First-principles data

With r2SCAN, we obtain for monoclinic Ag3CuS3 in P21/m a formation energy of -0.01 eV per atom.